r²SCAN with HSE06's shift gives amorphous (Al2O3)0.62(Y2O3)0.38 (remark: a learned potential made the glass) a calculated Tauc gap energy ET of 5.62 eV and a RI at 633 nm of 1.803.
r²SCAN with HSE06's shift predicts that amorphous Ge38Sb23Se39 (remark: a learned potential made the glass; this method failed a lab check: Tauc gap, between like materials) has a calculated Tauc gap energy ET of 0.766 eV.
r²SCAN with HSE06's shift predicts that amorphous Hf0.74Mg0.19Al0.07O0.744N0.687 (remark: a learned potential made the glass) has a calculated Tauc gap energy ET of 3.44 eV and a RI at 633 nm of 2.355.
r²SCAN with HSE06's shift gives amorphous 56.2Al2O3·20.3SiO2·12.5TiO2·10.9HfO2 (remark: a learned potential made the glass) a calculated Tauc gap energy ET of 3.98 eV and a RI at 633 nm of 1.750.
r²SCAN with HSE06's shift predicts that amorphous Ge44As21Te35 (remark: a learned potential made the glass; this method failed a lab check: Tauc gap, between like materials) has a calculated Tauc gap energy ET of 0.416 eV.
r²SCAN with HSE06's shift predicts that amorphous 29.4Al2O3·52.9HfO2·17.6Ta2O5 (remark: a learned potential made the glass) has a calculated Tauc gap energy ET of 4.90 eV and a RI at 633 nm of 1.977.
r²SCAN with HSE06's shift gives amorphous 75ZnO·14WO3·11SnO2 (remark: a learned potential made the glass) a calculated Tauc gap energy ET of 3.21 eV and a RI at 633 nm of 2.063.
r²SCAN with HSE06's shift gives amorphous Ge41Si27Te32 (remark: a learned potential made the glass; this method failed a lab check: Tauc gap, between like materials) a calculated Tauc gap energy ET of 0.499 eV.
r²SCAN with HSE06's shift gives amorphous 77.3TiO2·18.4Nb2O5·4.3Ta2O5 (remark: a learned potential made the glass) a calculated Tauc gap energy ET of 4.05 eV and a RI at 633 nm of 2.358.
r²SCAN with HSE06's shift predicts that amorphous Nb61Ta39 oxide (remark: a learned potential made the glass) has a calculated Tauc gap energy ET of 4.28 eV.
r²SCAN with HSE06's shift predicts that amorphous 32.9In2O3·37.8ZnO·22.4WO3·7Ga2O3 (remark: a learned potential made the glass) has a calculated Tauc gap energy ET of 3.19 eV and a RI at 633 nm of 2.067.
r²SCAN with HSE06's shift gives amorphous Hf0.94Al0.06O1.29N0.453 (remark: a learned potential made the glass) a calculated Tauc gap energy ET of 3.88 eV and a RI at 633 nm of 2.267.